## Ag8Ni [I4/mmm], -1.5% (001) biaxial strain
r2SCAN meta-GGA results
density of states within about 0.2 eV of the Fermi level: 0.315 states/eV per atom
energy relative to the unstrained cell: 1.669 meV/atom
mean in-plane stress, positive in tension: -0.824 GPa

## Ge2TeS3 [C2], +1% uniaxial strain along [010], other dimensions held
WC results
calculated band gap: 1.63 eV